We ran r²SCAN+rVV10 on O3 adsorbed on bare NiAl(110) (coverage 1.08 per nm², intact) (remark: a lower site may have been missed; at best metastable, as a reacted form is lower in r2SCAN+rVV10) and found that its shortest bond from adsorbate O to surface Ni is 1.97 Å, its shortest bond from adsorbate O to surface Al is 1.87 Å and its maximum adsorption-induced O–O bond length change is 0.215 Å.